{"formula": "MgSnAs₂", "sg": "No. 160", "xc": "RPBE", "remark": "doubtful", "electronic density of states near the Fermi level (within about 0.2 eV) [states/eV per atom]": 0.081}
{"formula": "WGeSi", "sg": "No. 63", "xc": "r²SCAN", "electronic density of states near the Fermi level (within about 0.2 eV) [states/eV per atom]": 0.115}
{"formula": "dicopper antimonide", "sg": "No. 129", "case": "(001) surface plane, film thickness 6.2 Å", "xc": "PBEsol", "remark": "doubtful", "electronic density of states near the Fermi level (within about 0.2 eV) [states/eV per atom]": 0.368}
{"formula": "Ni₃Sn₄", "sg": "No. 12", "case": "(001) surface plane, film thickness 5.1 Å", "xc": "PBE", "electronic density of states near the Fermi level (within about 0.2 eV) [states/eV per atom]": 0.754}
{"formula": "Li₂Au₃Sn", "sg": "No. 12", "case": "(010) surface plane, film thickness 6.3 Å", "xc": "PBE", "remark": "doubtful: the k-mesh, or the interpolation on it, may be too coarse", "electronic density of states near the Fermi level (within about 0.2 eV) [states/eV per atom]": 0.224}
{"formula": "PdZnAl", "sg": "No. 216", "case": "(110) surface plane, film thickness 6.2 Å", "xc": "PBEsol", "electronic density of states near the Fermi level (within about 0.2 eV) [states/eV per atom]": 0.363}
{"formula": "ZrSeTe", "sg": "No. 160", "xc": "PBE+D3(BJ)", "remark": "doubtful", "electronic density of states near the Fermi level (within about 0.2 eV) [states/eV per atom]": 0.291}
{"formula": "PdAl₂", "sg": "No. 225", "case": "(111) surface plane, film thickness 13.7 Å", "xc": "PBEsol", "electronic density of states near the Fermi level (within about 0.2 eV) [states/eV per atom]": 0.408}
{"formula": "α-LiBi", "xc": "r²SCAN", "electronic density of states near the Fermi level (within about 0.2 eV) [states/eV per atom]": 0.303, "average band velocity magnitude at EF [10⁵ m/s]": 14.35}
{"formula": "D03 triiron silicide", "case": "(110) surface plane, film thickness 7.9 Å", "xc": "PBEsol", "electronic density of states near the Fermi level (within about 0.2 eV) [states/eV per atom]": 0.936, "spin polarisation in the vicinity of the Fermi level [%]": -35.04, "maximum spin magnetic moment on a single atom [μB]": 2.628}
{"formula": "ordered PtGe₀.₅Si₀.₅", "sg": "No. 31", "xc": "PBE", "electronic density of states near the Fermi level (within about 0.2 eV) [states/eV per atom]": 0.241}
{"formula": "RuNiGe₂", "sg": "No. 123", "case": "(110) surface plane, film thickness 6.5 Å", "xc": "PBE", "electronic density of states near the Fermi level (within about 0.2 eV) [states/eV per atom]": 0.664}